When orthorhombic barium copper oxide BaCu3O4 (Cmmm, #65) is calculated with AM05 (remark: doubtful), the magnetic moment is 0.00 μB per atom.

When hexagonal Hf3Co2Ga3 intermetallic (P-62m, #189) is calculated with PET-OMat-S (machine-learned potential), the lowest optical phonon frequency at Γ (imaginary shown as negative) is 89.56 cm⁻¹.

We ran r²SCAN on rhombohedral barium lithium antimonide BaLi4Sb2 (R-3m, #166) and found that its harmonic mean of the directional hole effective masses is 0.361 m_0.

When H4SnNCl3 (R3) (on the lattice of H4SnNBr3) is calculated with r²SCAN, the harmonic mean of the directional hole effective masses is 0.696 m_0.

When Nb2GeO6 (C2/c) is calculated with r²SCAN, the electron effective mass m* is 1.46 m_0.

When tetragonal calcium chromium cobalt carbide CaCrCoC2 (I-4m2, #119) (parallel spin alignment) is calculated with HSE06 (remark: doubtful), the largest atomic spin magnetic moment is 1.753 μ_B.

When rhombohedral HgIn4P4S (R3m, #160) is calculated with LDA, the calculated bandgap is 0.19 eV.

When orthorhombic zinc platinum oxide ZnPtO3 (Cmmm, #65) is calculated with r²SCAN, the electron effective mass m* is 0.59 m_0.